Within PBEsol, In2B5N6P (space group R3m) is found to have an elastic constant C33 of 505.0 GPa, an elastic constant C44 of 100.6 GPa, a Poisson's ratio (Hill average) of 0.314, a longitudinal speed of sound in a polycrystal of 7.963 km/s, a transverse speed of sound in a polycrystal of 4.149 km/s and an elastic Debye temperature of 661.5 K.